With rev-vdW-DF2, we obtain for Pb substituting for Bi in LaBiAl2O6 (R3) (1 in 4) (remark: doubtful: it includes the strain energy of another functional's geometry) a substitution energy of 1.11 eV.